DFT results

r²SCAN+rVV10 gives ZrO2:In (Pca2₁, 6.25% cation-site substitution, 1.56% of O sites vacant for charge balance) ((001) film at +2% biaxial strain, one quasi-random Zr30In2O63 cell) a cell volume per cation of 35.02 Å³, an avg. polar displacement of anions vs. ideal fluorite lattice sites of 0.245 Å and a σ∥ (mean in-plane stress, tensile positive) of 7.7 GPa.

r²SCAN+rVV10 gives ZrO2:Mg (Pca2₁, 3.12% cation-site substitution, 1.56% of O sites vacant for charge balance) ((001) film at +3% biaxial strain, one quasi-random Zr31MgO63 cell, lowest unconstrained path found for polarization reversal in 32 formula units) a cell volume per cation at the saddle point of 35.44 Å³ and a calculated band-gap energy (at the transition state) of 4.04 eV.

r²SCAN+rVV10 gives Al0.67Sc0.33N:La (16.7 cat%), layered hexagonal structure with the layers fixed flat (clamped to the wurtzite phase's (0001) plane at +2% biaxial strain, one quasi-random Al24Sc16La8N48 cell) a cell volume per cation of 24.81 Å³, a ratio of lattice constants c/a of 1.353 and a σ∥ (mean in-plane stress, tensile positive) of -7.4 GPa.

r²SCAN+rVV10 predicts that Na-Sc co-doped wurtzite ZnO with 4.17% Na and 4.17% Sc on the cation sites (stress-free, one quasi-random Zn44Na2Sc2O48 cell, lowest unconstrained path found for polarization reversal in 48 formula units) has a cell volume per cation at the saddle point of 24.18 Å³, a ratio of lattice constants c/a at the transition state of 1.573 and a calculated band-gap energy (at the transition state) of 1.35 eV.

r²SCAN+rVV10 predicts that HfO2:Sr (Pca2₁, 9.38% cation-site substitution, 4.69% of O sites vacant for charge balance) (stress-free, one quasi-random Hf29Sr3O61 cell) (remark: the polar phase is strongly distorted) has a cell volume per cation of 34.09 Å³ and an avg. polar displacement of anions vs. ideal fluorite lattice sites of 0.201 Å.

r²SCAN+rVV10 gives zinc blende Ga0.75Sc0.25N with compensating vacancies on 4.17% of the cation sites and compensating vacancies on 4.17% of the N sites (stress-free, one quasi-random Ga34Sc12N46 cell) a cell volume per cation of 24.27 Å³.

r²SCAN+rVV10 predicts that rock-salt Ga0.75Sc0.25N doped with 12.5 at.% B (cation basis) (stress-free, one quasi-random Ga30Sc12B6N48 cell) has a cell volume per cation of 20.03 Å³.

r²SCAN+rVV10 predicts that Sc-doped wurtzite AlN with Sc on 33.3% of cation sites ((0001) film at -1% biaxial strain, one quasi-random Al32Sc16N48 cell, lowest unconstrained path found for polarization reversal in 48 formula units) has a cell volume per cation at the saddle point of 23.13 Å³, a ratio of lattice constants c/a at the transition state of 1.587 and a calculated band-gap energy (at the transition state) of 3.55 eV.

r²SCAN+rVV10 gives polar orthorhombic (Pca21) HfO2 with Ba on 3.12% of the cation sites and compensating vacancies on 1.56% of the O sites ((001) film at +3% biaxial strain, one quasi-random Hf31BaO63 cell, uniform polarization reversal with oxygen crossing the cation planes, through Pbcm) a cell volume per cation at the saddle point of 33.68 Å³ and a calculated band-gap energy (at the transition state) of 3.46 eV.

r²SCAN+rVV10 gives non-polar orthorhombic (Pbcn) HfO2 (clamped to the polar phase's (011) plane at +2% biaxial strain, in its own lowest orientation) a cell volume per cation of 36.11 Å³ and a σ∥ (mean in-plane stress, tensile positive) of -2.8 GPa.

r²SCAN+rVV10 predicts that tetragonal (P42/nmc) Hf0.5Zr0.5O2 co-doped with Y on 6.25% and Ti on 3.12% of the cation sites, with compensating vacancies on 1.56% of the O sites (stress-free, one quasi-random Zr15Hf14Y2TiO63 cell) has a cell volume per cation of 33.30 Å³.

r²SCAN+rVV10 predicts that the nonpolar orthorhombic Pbcn polymorph of HfO2 at an Ti cation fraction of 18.8% (stress-free, one quasi-random Hf26Ti6O64 cell) has a cell volume per cation of 35.27 Å³.

r²SCAN+rVV10 gives Al0.75Sc0.25N:P (wurtzite, 8.33% of anion sites substituted) (stress-free, one quasi-random Al36Sc12P4N44 cell) a cell volume per cation of 23.62 Å³, a ratio of lattice constants c/a of 1.531 and an average internal parameter u of 0.3960.

r²SCAN+rVV10 predicts that zincblende Al0.75Sc0.25N with 4.17% of the cations replaced by Be and 4.17% of the anions by O (stress-free, one quasi-random Al34Sc12Be2N46O2 cell) has a cell volume per cation of 22.44 Å³.

r²SCAN+rVV10 predicts that GaN:B (16.7 cat%), layered hexagonal structure with the layers fixed flat (clamped to the wurtzite phase's (0001) plane at -1% biaxial strain, one quasi-random Ga40B8N48 cell) has a cell volume per cation of 21.91 Å³, a ratio of lattice constants c/a of 1.802 and a σ∥ (mean in-plane stress, tensile positive) of -13.0 GPa.

r²SCAN+rVV10 predicts that tetragonal (P42/nmc) HfO2 with In on 12.5% of the cation sites and Ta on 12.5% of the cation sites (stress-free, one quasi-random Hf24In4Ta4O64 cell) (remark: the tetragonal cell is distorted, and is tetragonal only on average) has a cell volume per cation of 33.44 Å³.